Computed values

Crystal, Space group, System, Method, Remark, Result
CoNi₃Al₃ (100) surface, Imm2, 5.3 Å film, HSE06, "doubtful: the cells may be in different spin or electronic states, so their differences needn't come from the stated change", magnetization M 0.4 μB/atom
SrPb₂O₂Cl₂, C2/m, "neutral V_Sr, 28-atom cell, from the pure elements", MACE-MPA-0 (machine-learned potential), doubtful: it includes the strain energy of another functional's geometry, formation energy E_f 6.2 eV
D03 Fe₃Ge (110) surface, -, 4.0 Å film, r²SCAN, -, magnetization M 2.1 μB/atom
MgNi4As2, P42/mnm, "(001) surface, 7.3 Å film", r2SCAN+rVV10, -, work function 4.8 eV